Simulation summary

## TaZr (Cmmm, no. 65)
PET-OMat-S (machine-learned potential) results
formation energy: 0.16 eV per atom

## GaAuRu2 (P4/mmm, no. 123)
vdW-DF-cx results
remark: doubtful: it includes the strain energy of another functional's geometry
formation energy: 0.16 eV per atom

## Ga6N5P (Cm, no. 8)
MACE-MPA-0 (machine-learned potential) results
formation energy: -0.35 eV per atom

## Sr3PCl3 (Pm-3m, no. 221)
PET-OMat-S+D3(BJ) (machine-learned potential) results
formation energy: -2.25 eV per atom

## PbHg2Zn2O5 (C2/m)
GGA-PBEsol results
remark: doubtful: it includes the strain energy of another functional's geometry
formation energy: -0.73 eV per atom

## V3NbSi3Ge (Pm, no. 6)
GGA-PBEsol results
formation energy: -0.35 eV per atom

## Y2PdCdSn4 (P4/mmm)
PET-OMat-S (machine-learned potential) results
formation energy: -0.56 eV per atom

## Zr3GeO8 (Amm2, no. 38)
r²SCAN results
formation energy: -3.17 eV per atom

## InGaAl3N5 (R3m)
PW91 results
remark: doubtful: it includes the strain energy of another functional's geometry
formation energy: -1.04 eV per atom

## Ba2Si3Ge (P-1, no. 2)
GGA-PBEsol results
formation energy: -0.42 eV per atom

## AsSbSeTe2 (R3m, no. 160)
PBE+D3(BJ) results
formation energy: -0.12 eV per atom

## Cd4MgSSe4 (Imm2, no. 44)
GGA-PBEsol results
formation energy: -0.71 eV per atom

## ErNiSn4 (Cmmm)
GGA-PBE results
formation energy: -0.33 eV per atom

## Ba3BAsO3 (P6_3/mmc, no. 194)
MACE-MPA-0 (machine-learned potential) results
formation energy: -2.38 eV per atom

## SnTi2Pb3O9 (P4/mmm, no. 123)
WC results
remark: doubtful: it includes the strain energy of another functional's geometry
formation energy: -2.03 eV per atom

## Hf2ZrGeO8 (Pmm2)
SevenNet-l3i5 (machine-learned potential) results
formation energy: -2.85 eV per atom